Simulation summary

TiCoNi$_6$ (space group P4/mmm, #123), substitutional Mn impurity at the Ni site (Mn$_{\mathrm{Ni}}$) (site 2 of 2), substituted fraction x = 1/24 | PBEsol | substitution energy: 0.2 eV
Cu$_2$Al$_5$ (space group R$\bar{3}$m, #166), substitutional Sn impurity at the Al site (Sn$_{\mathrm{Al}}$) (next to 12 Al), substituted fraction x = 1/35 | r2SCAN | substitution energy: 1.2 eV
ordered GaP$_{0.75}$As$_{0.25}$ (space group Cmc2$_1$, #36), substitutional Ge impurity at the As site (Ge$_{\mathrm{As}}$), substituted fraction x = 1/4 | GAM (remark: doubtful: it includes the strain energy of another functional's geometry) | substitution energy: 1.5 eV
GaAl$_2$PSb$_2$ (space group Cm, #8), substitutional Te impurity at the P site (Te$_{\mathrm{P}}$), substituted fraction x = 1/6 | r2SCAN+SOC (remark: doubtful: it includes the strain energy of another functional's geometry) | substitution energy: 1.3 eV